According to r2SCAN with HSE06 band edges, Mg on Nd's site in KNaNdTaO5 in P4/nmm (remark: further charges may be stable; 4f levels left out) has a trap level Et − Ev (-/+) of 1.04 eV and a trap depth Ec − Et (-/+) of 3.93 eV.
At the DFT-r2SCAN level, orthorhombic BaP10 (010) in Cmc21, no. 36 (top layer BaP, then 2 P, from the bulk band edges) shows a conduction band minimum below the vacuum level of 2.8 eV.
According to r2SCAN with HSE06 band edges, the Mg_{Sc} defect in tetragonal Sc2TeO6 in P42/mnm, no. 136 (remark: further charges may be stable) has a trap level Et − Ev (-/0) of 0.81 eV and a trap depth Ec − Et (-/0) of 3.54 eV.
According to DFT-HSE06, interstitial H in HfSnO4 in Cmmm has a trap level Et − Ev (0/+) of 4.10 eV and a trap depth Ec − Et (0/+) of 0.02 eV.
At the DFT-r2SCAN level, the calcium–germanium anti-site defect pair in monoclinic Ca5Ge4 in C2/m, no. 12 (charge: 0) shows an energy required to interchange two atoms on nearby lattice sites of 2.98 eV.
At the r2SCAN+rVV10 level, monoclinic PdNb2Se6 (10-1) in C2/m, no. 12 (top layer Se, then Se and Nb) shows a specific surface energy of 0.4 J/m2.
At the DFT-HSE06 level, the (001) surface of SnSO4 in P-1 (ending in O over Sn, from the bulk band edges) shows a VBM depth below vacuum of 6.1 eV.
At the DFT-r2SCAN level, rhombohedral AlCuPdSr (10-11) in R3m, no. 160 (top layer half a plane of Al, then Cu) shows a WF of 3.9 eV.
According to r2SCAN+rVV10, tetragonal LaCmO2Br2 in P4mm, no. 99 has an energy above hull (E_hull) of 9 meV/atom, a cohesion energy of 6.04 eV/atom, a calculated density of 7.76 g/cm3, a net magnetisation of 0.00 μB per formula unit and an E_form (SOC) of -3.188 eV/atom.
At the r2SCAN with HSE06 band edges level, Sc on Si's site in Si2ON2 in Cmc21 (in the growth that favours it most) (remark: further charges may be stable) shows a defect formation energy at mid-gap of 2.49 eV.
At the DFT-HSE06 level, tantalum-site vanadium in monoclinic Ta2O9Te2 in P21/c, no. 14 (site 4e at 0.37 0.0 0.6) shows a trap level Et − Ev (2+/3+) of 0.89 eV, a trap depth Ec − Et (2+/3+) of 3.78 eV, a trap level Et − Ev (0/2+) of 0.95 eV, a trap depth Ec − Et (0/2+) of 3.73 eV, a trap level Et − Ev (-/0) of 2.28 eV and a trap depth Ec − Et (-/0) of 2.40 eV.
According to DFT-r2SCAN, rhombohedral ReTm6O12 (21-34) in R-3, no. 148 (top layer ReTm6O12, then ReTm6O12) (remark: 4f levels left out) has an offset of occupied surface levels above the VB edge of 0.23 eV and an isotropic part of the surface stress tensor (positive for tension) of 0.0 N/m.